Computed values

crystal	space group	functional	calculated energy band gap [eV]
Na$_2$YMoO$_8$P	Ibca	HSE06	5.76